Calculated properties

low-density a-InGaZnO4 (ρ = 5.53 g/cm³), In atom (with a share of the trapped electrons; neighbours O at 2.21, 2.25, 2.30, 2.39 and 2.42 Å; nearest metal In at 2.87 Å; 2.76 Å from the defect) at interstitial H (charge -1; as a hydroxyl; nearest metals Ga at 2.3 Å, Zn at 2.6 Å, In at 2.8 Å, In at 2.8 Å and Zn at 2.9 Å) / LAK on r²SCAN geometries (remark: such values missed their lab check, which had only other elements; a learned potential made the glass; it may ionize in a larger cell; metals trap two of the electrons, and in HSE06 such forms are almost never as stable as charge +1; includes a lasting rearrangement of the glass) / nuclear quadrupole interaction constant C_Q(¹¹⁵In) -216 MHz / quadrupole asymmetry parameter η 0.37